At the r2SCAN level, tetragonal V5Mo4Au intermetallic (space group P4/mmm) shows a wavelength (dip in reflectance) of 430 nm and a reflectance (dip in reflectance) of 55 %. At the r2SCAN level, monoclinic Sr2ZnGa intermetallic (space group P21/m) shows a wavelength (dip in reflectance) of 480 nm and a reflectance (dip in reflectance) of 42 %. At the r2SCAN level, tetragonal YSc4Pt5 intermetallic (space group P4/mmm) shows a wavelength (dip in reflectance) of 420 nm and a reflectance (dip in reflectance) of 18 %. At the r²SCAN+rVV10 level, HI2 (space group C2/m) shows a wavelength (dip in reflectance) of 530 nm and a reflectance (dip in reflectance) of 9 %.